Compound, Space group, System, Functional, Remark, Result, observed
hexagonal close-packed Re, -, -, PBEsol, -, Debye characteristic temperature from elastic data 401.4 K, "Debye temperature 430 K (calorimetric, low-temperature limit)"
GaAlN2, R3m, at 3 GPa, PBEsol, -, volume change -1.475 %, -
TaAl, P4/mmm, -, PBEsol, without LO-TO splitting, top zone-centre optical mode 302 cm^-1, -
CaO, -, on the lattice of CdO, PBEsol, -, "average nearest-neighbor distance 2.351 Å; ⟨d_NN⟩ (Ca site, 6-fold coordination) 2.351 Å", -